formula	space group	case	method	remark	isotropic hf interaction constant a of ⁶⁹Ga [MHz]	⁶⁹Ga anisotropic hyperfine parameter b (A∥ = a + 2b) [MHz]
InGaZnO4	P2/m	Se_O center, Ga and Zn ordered in rows, charge +1, spin 1/2, on the O site with 2 Ga and 2 Zn at a mean 2.03 Å, about Cs symmetry, nucleus: Ga with 3 O at 1.81 to 1.88 Å and 1 Se at 2.33 Å, 2.33 Å from the atom with the most spin, mean of 2 alike	PBEsol on HSE06 geometries	this charge is never the stable one; the isotropic part lacks core polarization	-32.0	-0.74